DFT results

OFR2 gives a (100) slab of TaNi5 (C2/m, monoclinic) (d_slab = 15.2 Å) a work function Φ of 4.63 eV.
HSEsol gives the (100) surface of InAl5As6 (C2) (12.2 Å film) an EA of 4.13 eV.
DFT (PBEsol) gives a neutral O vacancy (site 1 of 4) in NiAsO2 (P1, triclinic) (supercell size: 32 atoms, reference: pure elements) (remark: not the ground state; doubtful) an energy of formation of 2.44 eV.
GAM predicts that a Sn dopant on a Se site (site 1 of 3) in wurtzite-stannite MgCu2SiSe4 (6.25% Sn doping) (remark: doubtful: this method may have relaxed the cell to another structure than the given one) has a calculated widest band gap in the vicinity of the Fermi level of 0.827 eV and a calculated energy gap between occupied and unoccupied states of 0.827 eV.